| compound | space group | system | theory | result |
|---|---|---|---|---|
| CaYAgS3 | P21/m | (100) surface, 21.9 Å film | mBEEF | E<sub>vac</sub> − E<sub>VBM</sub> 5.82 eV |
| La<sub>2</sub>AgSi (010) surface | P2<sub>1</sub>/m | d<sub>slab</sub> = 6.6 Å | r²SCAN+rVV10 | specific surface energy 1.09 J/m² |